Simulation summary

When Tl$_{2}$NiMnO$_{6}$ (R3) is calculated with r²SCAN+U, the formation energy is -1.2 eV/atom. We ran DFT (r2SCAN) on LuScTe$_{2}$Se$_{2}$ (C2/c) and found that its formation energy is -1.5 eV/atom. When GdBiFe$_{2}$O$_{6}$ (Pm) is calculated with DFT (r2SCAN), the formation energy is -2.0 eV/atom. When NaPb$_{2}$Mg$_{2}$V$_{3}$O$_{12}$ (I4$_{1}$/acd) is calculated with r²SCAN+U, the formation energy is -2.4 eV/atom. When CrGe2 (I4/mmm) is calculated with DFT (r2SCAN), the formation energy is 0.2 eV/atom. When SrCaO2 (P4/mmm) is calculated with DFT (r2SCAN), the formation energy is -3.0 eV/atom. We ran DFT (r2SCAN) on MgTaN$_{2}$ (R-3m) and found that its formation energy is -1.3 eV/atom. When LaNb$_{7}$O$_{19}$ (P321) is calculated with DFT (r2SCAN), the formation energy is -3.0 eV/atom.